Computed values

rock-salt RbI (Fm-3m); PBE+D3(BJ); hole effective mass (harmonic mean over directions) 1.112 m_0
Ti3Si3N8 (P-6); GGA-PBEsol; hole effective mass (harmonic mean over directions) 1.794 m_0
CSi2O6 (C222); SCAN (remark: doubtful); hole effective mass (harmonic mean over directions) 2.342 m_0
thenardite (Na2SO4) (Fddd); r2SCAN meta-GGA (remark: doubtful); hole effective mass (harmonic mean over directions) 4.088 m_0